{"formula": "tetragonal zirconium titanium indium carbide (Zr2TiInC)", "sg": "No. 123", "xc": "r2SCAN", "ρλ figure of merit along the worst transport axis [×10⁻¹⁶ Ω m²]": 23.0, "transport spin polarization P_t [%]": -49}
{"formula": "Mg3InGaO6", "sg": "R3m", "xc": "r2SCAN shifted to the HSE06 gap", "refractive index for 589 nm light polarised normal to the c axis": 1.81, "n_c(589 nm)": 1.79}
{"formula": "trigonal thallium manganese bromide (TlMn2Br6)", "sg": "No. 162", "xc": "r2SCAN+U+rVV10", "magnetization M [μ_B/atom]": 0.0}
{"formula": "triclinic C20H16N4O16Yb2", "sg": "No. 2", "xc": "r2SCAN+rVV10", "single-crystal elastic constant C11 [GPa]": 54.9, "single-crystal elastic constant C12 [GPa]": 23.4, "single-crystal elastic constant C13 [GPa]": 26.6, "single-crystal elastic constant C22 [GPa]": 62.4, "single-crystal elastic constant C23 [GPa]": 22.6, "single-crystal elastic constant C33 [GPa]": 53.6}
{"formula": "triclinic Mg4IrSn intermetallic", "sg": "No. 2", "xc": "r2SCAN", "single-crystal elastic constant C11 [GPa]": 83.8, "single-crystal elastic constant C12 [GPa]": 25.3, "single-crystal elastic constant C13 [GPa]": 24.0, "single-crystal elastic constant C22 [GPa]": 57.7, "single-crystal elastic constant C23 [GPa]": 34.0, "single-crystal elastic constant C33 [GPa]": 82.7}
{"formula": "monoclinic potassium beryllium chloride (KBeCl3)", "sg": "No. 12", "xc": "r2SCAN+rVV10", "mean Bader basin volume V_Bader of K [Å^3]": 21.3, "mean Bader basin volume V_Bader of Be [Å^3]": 1.8, "mean Bader basin volume V_Bader of Cl [Å^3]": 31.3}
{"formula": "tetragonal yttrium indium telluride (Y5InTe4)", "sg": "No. 87", "xc": "r2SCAN+rVV10", "closest Y–In contact distance [Å]": 2.99, "closest Y–Te contact distance [Å]": 3.08}
{"formula": "tetragonal potassium manganese fluoride (K4Mn3F12)", "sg": "No. 141", "xc": "r2SCAN+U", "∂E_g/∂p [meV/GPa]": -33.3, "calculated ∂E_g/∂(ln V) [eV]": 1.39, "calculated change in the smallest direct energy gap per unit volumetric strain [eV]": 1.29, "volume dependence of the magnetic moment, ∂ln m/∂ln V": 0.06, "bulk modulus [GPa]": 41.8}
{"formula": "hexagonal yttrium silver gold oxide (Y2AgAuO4)", "sg": "No. 187", "xc": "r2SCAN", "closest Au–O contact distance [Å]": 2.02, "closest Ag–O contact distance [Å]": 2.06, "closest Y–O contact distance [Å]": 2.27}
{"formula": "monoclinic Ge2O7SrZr", "sg": "No. 5", "xc": "HSE06", "calculated minimum vertical gap between the valence and conduction bands [eV]": 5.81, "calculated SOC-corrected band gap [eV]": 5.81}
{"formula": "orthorhombic cesium magnesium titanium telluride (Cs2MgTiTe4)", "sg": "No. 70", "xc": "r2SCAN+rVV10", "hull distance [meV atom⁻¹]": 20, "cohesive energy per atom [eV atom⁻¹]": 3.41, "crystal density [g/cm³]": 4.27, "formation energy per atom including spin-orbit coupling [eV atom⁻¹]": -1.114}
{"formula": "orthorhombic calcium copper silicide (Ca2CuSi3)", "sg": "No. 69", "xc": "r2SCAN", "average interband contribution to Im(ε) in the 800–2500 nm range": 14}
{"formula": "rhombohedral Y2HfFe9 intermetallic", "sg": "No. 166", "xc": "r2SCAN", "magnitude of the Y spin magnetic moment with spin-orbit coupling [μB]": 0.49, "magnitude of the Hf spin magnetic moment with spin-orbit coupling [μB]": 0.65, "total m_s (with SOC) [μB per formula unit]": 18.90}
{"formula": "orthorhombic sodium manganese iodide (Na5MnI8)", "sg": "No. 65", "xc": "r2SCAN+U+rVV10", "closest Mn–I contact distance [Å]": 2.79, "closest Na–I contact distance [Å]": 3.12}
{"formula": "monoclinic C12H13NO3", "sg": "No. 4", "xc": "r2SCAN+rVV10 shifted to the HSE06 gap", "long-wavelength index of refraction": 1.70, "optical dielectric constant": 2.88, "index of refraction at 589 nm": 1.73, "birefringence Δn at long wavelengths": 0.201, "Δn at 589 nm": 0.222, "ν_d": 30}
{"formula": "NiPd2Sn6", "sg": "P21/c", "xc": "r2SCAN", "Fermi-level density of states g(E_F) in the presence of SOC [per eV per atom]": 0.37}
{"formula": "rhombohedral ordered Hf0.5Ti0.5N", "sg": "No. 166", "xc": "r2SCAN", "ε_2^inter(3 eV)": 2.2, "ε_2^inter(5 eV)": 4.3}
{"formula": "Pb2PtF8", "sg": "C2/m", "xc": "r2SCAN", "heat of formation [eV atom⁻¹]": -2.1}
{"formula": "monoclinic lithium palladium gallium oxide (Li4PdGaO6)", "sg": "No. 5", "xc": "r2SCAN", "closest Pd–O contact distance [Å]": 1.97, "closest Ga–O contact distance [Å]": 1.98, "closest Li–O contact distance [Å]": 2.04}
{"formula": "monoclinic silver fluoride (Ag3F8)", "sg": "No. 14", "xc": "r2SCAN", "m_e* at 9° from the ab-plane normal [m_0]": 3.4, "electron effective mass m_e* along the b direction [m_0]": 16, "electron effective mass at 9° from the a axis [m_0]": 38}
{"formula": "monoclinic barium yttrium ruthenium oxide (Ba4YRu3O12)", "sg": "No. 8", "xc": "r2SCAN", "∂E_g/∂p [meV/GPa]": -2.3, "calculated ∂E_g/∂(ln V) [eV]": 0.28, "calculated change in the smallest direct energy gap per unit volumetric strain [eV]": 0.29, "volume dependence of the magnetic moment, ∂ln m/∂ln V": 0.71, "bulk modulus [GPa]": 119}
{"formula": "monoclinic YMg5Sn6 intermetallic", "sg": "No. 12", "xc": "r2SCAN", "N(E_F) [per eV per atom]": 0.38}
{"formula": "Mg2Hg2SF6", "sg": "Fd-3m", "xc": "r2SCAN", "energy offset between the first and second valence bands [eV]": 0.00}
{"formula": "triclinic manganese iron aluminum oxide (Mn2FeAlO6)", "sg": "No. 1", "xc": "r2SCAN+U", "number of 3d electrons per manganese atom in filled states": 4.9, "barycentre of the filled part of the Mn 3d band referenced to the valence band edge E_v [eV]": -4.26, "number of 3d electrons per iron atom in filled states": 5.7, "barycentre of the filled part of the Fe 3d band referenced to the valence band edge E_v [eV]": -6.79, "number of 3p electrons per aluminum atom in filled states": 0.6, "barycentre of the filled part of the Al 3p band referenced to the valence band edge E_v [eV]": -5.51}